Calculated properties

- NH2 adsorbed on silicon (100)-(2×1) terminated with one H per dimer atom, adsorbed without dissociation, 0.85/nm²: r2SCAN+rVV10 (remark: at best metastable, as a reacted form is lower in r2SCAN+rVV10; a bond of the surface opens) Bader net charge on the adsorbed molecule or its fragments -0.78 e, vacuum level shift ΔE_vac due to adsorption -0.24 eV, magnitude of the net Hirshfeld spin moment on the adsorbate 0.01 μ_B
- β-silicon nitride in P63/m, O–Al complex (O_i–Al_Si), charge +1, spin 1, about C1 symmetry, nucleus: O with 1 N at 1.45 Å and 1 Al at 1.92 Å, part of the defect, 3.63 Å from the atom with the most spin: PBEsol on HSE06 geometries (remark: the sign means little, as η is near 1) nuclear quadrupole coupling constant of ¹⁷O -14.5 MHz
- R-type WS2 homobilayer with AbA BcB stacking, under a normal load of 1 GPa, stacking sequence read from the bottom, uppercase = anion: r2SCAN+rVV10 (remark: not checked against measurements) 2D electron density lost by the bottom layer to the top layer 2.21 ×10¹² cm⁻²
- clean Ru(0001) surface, O atom (bonded to 3 Ru of the surface) of adsorbed atomic O, areal coverage of 0.99 per square nanometer: RPBE ΔSCF on r2SCAN+rVV10 geometries (remark: not checked against measurements) E_B(O 1s) + Φ(adsorbate-free surface) − E_B(O 1s of O bonded to 2 H in gas-phase H2O) -4.60 eV
- gas-phase dissociation SiMe2(NHMe) → SiMe2 + NHMe: ωB97M-V//ωB97X-D3(BJ) (remark: not checked against measurements) BDE(0 K) 3.03 eV
- the gas-phase dissociative electron attachment e⁻ + Te(tBu)F → Te(tBu) + F⁻: r2SCAN-D4//ωB97X-D3(BJ) (remark: not checked against measurements) thermodynamic energy threshold E_thr at 0 K 0.33 eV
- bare W(110), surface W atom (bonded to 10 W, and to 2 N of the adsorbate; level with the adsorbate-free surface's top heavy atom; one of 2 alike) beside intact adsorbed N2, coverage 0.88 per nm²: r2SCAN on r2SCAN+rVV10 geometries net Bader charge of the tungsten atom in the ground state 0.33 e, W Bader charge (core-hole state, incl. hole charge) -0.22 e
- amorphous InGaZnO4, In atom (bonded to 4 O; to 5 O without the defect; 2.74 Å from the defect) at an O vacancy (charge 0; the missing O was bonded to 2 In, 1 Ga and 1 Zn; nearest metals In at 1.8 Å, Zn at 1.9 Å, Ga at 2.2 Å, In at 2.7 Å and Zn at 3.2 Å): r2SCAN (remark: such values missed their lab check, which had only other elements; a learned potential made the glass; the sign means little, as η is near 1) C_Q(¹¹⁵In) 259 MHz, quadrupolar asymmetry parameter η_Q 0.90